First-principles data

## aminated monoclinic HfO2(001), with 3.8 bridging NH2 and 3.8 bridging OH per nm², reaction N-H* + Hf(NMe2)4 → N-Hf(NMe2)3* + HNMe2 (first ligand exchange), surface supercell of 1.06 nm²
r2SCAN+rVV10 results
transition-state interatomic distance of the H–N bond made in the reaction: 1.35 angstrom
transition-state interatomic distance of the Hf–N bond made in the reaction: 2.39 angstrom
transition-state interatomic distance of the N–H bond broken in the reaction: 1.25 angstrom
transition-state interatomic distance of the Hf–N bond broken in the reaction: 2.21 angstrom
lower bound on the TS imaginary frequency: 982 cm⁻¹

## hydroxylated m-ZrO$_2$($\bar{1}$11) with 4.5 bridging OH/nm², reaction O-H* + Zr(NMe2)4 → O-Zr(NMe2)3* + HNMe2 (Zr(NMe2)4 = tetrakis(dimethylamido)zirconium), supercell area of 1.33 nm²
r2SCAN+rVV10 results
d$_{TS}$(H–N) of the bond formed in the reaction: 1.45 angstrom
d$_{TS}$(Zr–O) of the bond formed in the reaction: 2.28 angstrom
O–H separation at the saddle point for the bond that breaks: 1.10 angstrom
Zr–N separation at the saddle point for the bond that breaks: 2.29 angstrom
lower limit of the transition-state imaginary frequency: 458 cm⁻¹
zero-point energy correction to the transition-state energy relative to the separated reactants: 0.13 eV

## amorphous SiO2 with 4.1 OH per nm², reaction O-H* + SiMe3(NEt2) → O-SiMe3* + HNEt2 (first ligand exchange), 1.45 nm² cell
r2SCAN+rVV10 results
remark: one patch of a glass that a learned potential made; the reference surface relaxed to a lower form; the saddle covers only a later part of the step
transition-state interatomic distance of the H–N bond made in the reaction: 1.02 angstrom
transition-state interatomic distance of the Si–O bond made in the reaction: 1.88 angstrom
transition-state interatomic distance of the O–H bond broken in the reaction: 2.33 angstrom
transition-state interatomic distance of the Si–N bond broken in the reaction: 2.14 angstrom
lower bound on the TS imaginary frequency: 72 cm⁻¹

## amorphous Si3N4 with 4.3 NH2 and 4.3 NH per nm², reaction NH2* + ethanedithiol → C2H5S2* + NH3 (ethanedithiol = 1,2-ethanedithiol), 1.16 nm² cell
r2SCAN+rVV10 results
remark: one patch of a glass that a learned potential made; the saddle covers only part of the step; the slab has a lower form
d$_{TS}$(H–N) of the bond formed in the reaction: 1.02 angstrom
d$_{TS}$(Si–S) of the bond formed in the reaction: 2.72 angstrom
S–H separation at the saddle point for the bond that breaks: 2.52 angstrom
Si–N separation at the saddle point for the bond that breaks: 1.87 angstrom
lower limit of the transition-state imaginary frequency: 82 cm⁻¹
zero-point energy correction to the transition-state energy relative to the separated reactants: 0.12 eV

## H:Si(100)-2×1 with both atoms of every dimer singly terminated, reaction Si-H* + SiH3(NSi2H6) → Si-SiH3* + disilazane (ligand exchange on a hydrogen-ended surface), simulation cell of area 1.18 nm²
r2SCAN+rVV10 results
TS bond length of the new H-N bond: 1.06 angstrom
Si-Si distance at the transition state (a bond that the reaction forms): 3.06 Å
saddle-point distance R(Si···H) of the bond broken in the reaction: 2.32 angstrom
saddle-point distance R(Si···N) of the bond broken in the reaction: 1.87 angstrom

## GaAs(110) fully covered by OH on the top Ga sites and H on the top As sites, one per site, reaction O-H* + SiMe3(NMe2) → O-SiMe3* + HNMe2 (first ligand exchange), surface supercell of 1.35 nm²
r2SCAN+rVV10 results
transition-state interatomic distance of the H–N bond made in the reaction: 1.07 angstrom
transition-state interatomic distance of the Si–O bond made in the reaction: 2.38 angstrom
transition-state interatomic distance of the O–H bond broken in the reaction: 1.54 angstrom
transition-state interatomic distance of the Si–N bond broken in the reaction: 1.88 angstrom
lower bound on the TS imaginary frequency: 105 cm⁻¹

## amorphous WO3 with 4.1 OH per nm² (a model of tungsten's native oxide), reaction O-H* + Ru(EtCp)(NC4H4) → O-Ru(EtCp)* + pyrrole (Ru(EtCp)(NC4H4) = (ethylcyclopentadienyl)(pyrrolyl)ruthenium), 1.46 nm² cell
r2SCAN+rVV10 results
remark: one patch of a glass that a learned potential made
d$_{TS}$(H–N) of the bond formed in the reaction: 1.03 angstrom
d$_{TS}$(Ru–O) of the bond formed in the reaction: 2.54 angstrom
O–H separation at the saddle point for the bond that breaks: 2.81 angstrom
Ru–N separation at the saddle point for the bond that breaks: 2.72 angstrom
smallest of the 4 scissile ruthenium–carbon bond distances at the transition state: 2.16 angstrom
longest of the 4 scissile Ru–C bond lengths in the TS geometry: 2.67 angstrom

## GaN(10-10), with one NH2 on each top Ga and one H on each top N, reaction N-H* + Hf(NMe2)4 → N-Hf(NMe2)3* + HNMe2 (first ligand exchange), 0.99 nm² cell
r2SCAN+rVV10 results
transition-state interatomic distance of the H–N bond made in the reaction: 1.34 angstrom
transition-state interatomic distance of the Hf–N bond made in the reaction: 2.40 angstrom
transition-state interatomic distance of the N–H bond broken in the reaction: 1.27 angstrom
transition-state interatomic distance of the Hf–N bond broken in the reaction: 2.34 angstrom
lower bound on the TS imaginary frequency: 1073 cm⁻¹

## amorphous Ta2O5 with 4.7 OH per nm², reaction O-Hf(NEtMe)3* + H2O → O-Hf(NEtMe)2(OH)* + HNEtMe (co-reactant's ligand exchange; following O-H* + Hf(NEtMe)4 → O-Hf(NEtMe)3* + HNEtMe; the grafted Hf is bonded to one O and one OH of the surface), 1.27 nm² cell
r2SCAN+rVV10 results
remark: one patch of a glass that a learned potential made
transition-state interatomic distance of the H–N bond made in the reaction: 1.47 angstrom
transition-state interatomic distance of the Hf–O bond made in the reaction: 2.27 angstrom
transition-state interatomic distance of the O–H bond broken in the reaction: 1.11 angstrom
transition-state interatomic distance of the Hf–N bond broken in the reaction: 2.24 angstrom
lower bound on the TS imaginary frequency: 485 cm⁻¹

## AlN(10$\bar{1}$0) fully covered by NH$_2$ on the top Al sites and H on the top N sites, one per site, reaction N-H* + ZrCp(NMe2)3 → N-Zr(C5H5)(NMe2)2* + HNMe2 (first ligand exchange), surface supercell of 0.93 nm²
r2SCAN+rVV10 results
transition-state interatomic distance of the H–N bond made in the reaction: 1.27 angstrom
transition-state interatomic distance of the Zr–N bond made in the reaction: 2.48 angstrom
transition-state interatomic distance of the N–H bond broken in the reaction: 1.33 angstrom
transition-state interatomic distance of the Zr–N bond broken in the reaction: 2.29 angstrom
lower bound on the TS imaginary frequency: 1141 cm⁻¹

## TiN(111) surface with a full O monolayer at bulk-continuation N sites, one in three O present as O-H, reaction O-H* + SiMe3(NMe2) → O-SiMe3* + HNMe2 (SiMe3(NMe2) = (dimethylamino)trimethylsilane), supercell area of 0.93 nm²
r2SCAN+rVV10 results
d$_{TS}$(H–N) of the bond formed in the reaction: 1.02 angstrom
d$_{TS}$(Si–O) of the bond formed in the reaction: 1.97 angstrom
O–H separation at the saddle point for the bond that breaks: 1.80 angstrom
Si–N separation at the saddle point for the bond that breaks: 2.07 angstrom
lower limit of the transition-state imaginary frequency: 77 cm⁻¹
zero-point energy correction to the transition-state energy relative to the separated reactants: 0.20 eV